PBEsol with a finer k-mesh on r²SCAN+rVV10 geometries run on short-circuited Pt(111)/wurtzite Al₀.₆₇Sc₀.₃₃N(0001)/Pt(111) capacitor, 8 cation planes thick, ordered alloy with zigzag chains of the rarer cation, fcc Pt strained to fit the film, abrupt single-domain model, polarized from bottom to top, with one N vacancy in the layer of cation plane 4 from the bottom, one per 55 Å², neutral cell (remark: not checked against measurements) finished: ΔE_vac (ref. N₂, 0 K, uncorrected) = 3.67 eV
RPBE on r²SCAN+rVV10 geometries run on a shorted capacitor of polar (Pca21) Hf0.5Zr0.5O2 (111) between Ir(111) electrodes, 6 cation planes thick, ordered alloy, fcc Ir strained to fit the film, abrupt single-domain model, polarization counted from cubic fluorite, polarized from bottom to top, with one O vacancy just above cation plane 5 from the bottom (by its place in the cubic fluorite), on a site that is threefold in the bulk, one per 45 Å², neutral cell (remark: not checked against measurements; the vacancy moved to another sort of site, and these values are for that one) finished: ΔE_vac (ref. O₂, 0 K, uncorrected) = 2.72 eV
r²SCAN+rVV10 run on a shorted capacitor of wurtzite AlN (0001) between IrAl(110) electrodes, 8 cation planes thick, CsCl-type IrAl strained to fit the film, abrupt single-domain model, polarized from bottom to top, with one N vacancy in the outermost layer at the top interface, one per 83 Å², neutral cell (remark: not checked against measurements; the electrode is strained by up to 5.8%) finished: ΔE_vac (ref. N₂, 0 K, uncorrected) = 3.39 eV, ΔN_e (Bader, defect to bottom electrode's own atoms) = 0.07, net electrons gained by the top electrode's host atoms from the defect (QTAIM) = 0.70
LDA on r²SCAN+rVV10 geometries run on a shorted capacitor of wurtzite AlN (0001) between MoSi2(110) electrodes, 8 cation planes thick, tetragonal MoSi2 strained to fit the film, abrupt single-domain model, polarized from bottom to top, with one N vacancy in the outermost layer at the bottom interface, one per 75 Å², neutral cell (remark: not checked against measurements; an electrode reconstructed) finished: ΔE_vac (ref. N₂, 0 K, uncorrected) = 3.69 eV
LDA on r²SCAN+rVV10 geometries run on short-circuited Mo(110)/wurtzite Al₀.₆₇Sc₀.₃₃N(0001)/Mo(110) capacitor, 8 cation planes thick, ordered alloy with zigzag chains of the rarer cation, bcc Mo strained to fit the film, abrupt single-domain model, polarized from bottom to top, with one N vacancy in the outermost layer at the top interface, one per 83 Å², neutral cell (remark: not checked against measurements) finished: ΔE_vac (ref. N₂, 0 K, uncorrected) = 3.34 eV
PBEsol on r²SCAN+rVV10 geometries run on short-circuited W(110)/wurtzite AlN(0001)/W(110) capacitor, 8 cation planes thick, bcc W strained to fit the film, abrupt single-domain model, polarized from bottom to top, with one N vacancy in the layer of cation plane 6 from the bottom, one per 42 Å², neutral cell (remark: not checked against measurements) finished: ΔE_vac (ref. N₂, 0 K, uncorrected) = 5.10 eV